With OFR2, we obtain for a neutral Hf-on-Ni antisite in HfNi2As2 (space group P-3m1) (30-atom cell, from the pure elements) (remark: doubtful: it includes the strain energy of another functional's geometry) a ΔEf of -0.13 eV.

Calculations on a neutral Si-site vacancy (site 1 of 4) in Sn4Si4C5Ge3 (space group P1) (32-atom supercell, referenced to the pure elements) with r2SCAN meta-GGA (remark: doubtful: it includes the strain energy of another functional's geometry) yield a ΔEf of -0.71 eV.

With PET-OMat-S (machine-learned potential), we obtain for a neutral Se-site vacancy (next to 3 Cu and 1 Si) in Cu2SiSe3 (space group Imm2) (30-atom supercell, referenced to the pure elements) a ΔEf of 2.00 eV.

Calculations on a neutral Cd-site vacancy (site 2 of 3) in ordered Mg0.125Cd0.75Zn0.125Se (space group P-42m) (32-atom supercell, referenced to the pure elements) with r²SCAN+D4 yield a ΔEf of 3.93 eV.

Calculations on a neutral In-on-P antisite (site 2 of 2) in In2PSb (space group P-3m1) (36-atom cell, from the pure elements) with HSE06 hybrid DFT (remark: doubtful: it includes the strain energy of another functional's geometry) yield a ΔEf of 0.71 eV.

With MACE-MPA-0 (machine-learned potential), we obtain for a neutral O interstitial in Ba6Bi3O2 (space group I4/mmm) (33-atom cell, from the pure elements) a ΔEf of -2.36 eV.

Calculations on a neutral Cu interstitial defect in Zn2SrF6 (space group C2/m) (36-atom supercell, referenced to the pure elements) with HSE06 hybrid DFT (remark: doubtful: it includes the strain energy of another functional's geometry) yield a ΔEf of 4.03 eV.

With MACE-MPA-0 (machine-learned potential), we obtain for a neutral I-site vacancy (2-fold site) in Zr6CI12 (space group R-3) (38-atom supercell, referenced to the pure elements) a ΔEf of 2.57 eV.

With SevenNet-l3i5 (machine-learned potential), we obtain for a neutral O vacancy in Y2Sc4Ge3O2 (space group I4/mmm) (33-atom cell, from the pure elements) a ΔEf of 6.44 eV.

With DFT-LDA, we obtain for a neutral N interstitial defect in Al3Cu2Rh (space group P-3m1) (36-atom supercell, referenced to the pure elements) (remark: doubtful: it includes the strain energy of another functional's geometry) a ΔEf of -0.24 eV.

With PET-OMat-S (machine-learned potential), we obtain for a neutral H interstitial defect in Al5InBa5 (space group P-6m2) (33-atom supercell, referenced to the pure elements) a ΔEf of -0.43 eV.

With MACE-MPA-0 (machine-learned potential), we obtain for a neutral Zn-on-Bi antisite in ZnBi2O6 (space group P-31m) (27-atom cell, from the pure elements) a ΔEf of 2.30 eV.